Compound & Symmetry & Functional & Result \\
\hline
Ti₃O & Cmmm, orthorhombic & DFT-r2SCAN & shear modulus 102 GPa; Young's modulus 251 GPa \\
NbMnCo₃Si & R3m, rhombohedral & DFT-r2SCAN & net magnetic moment 1.13 μB per atom \\
VBr3 & Fddd & r²SCAN+rVV10 & volume 27.3 Å³ per atom \\
Cu₆HfO₈ & Fm3̄m, cubic & r²SCAN+U & density 5.90 g/cm³; energy above competing phases 65 meV/atom \\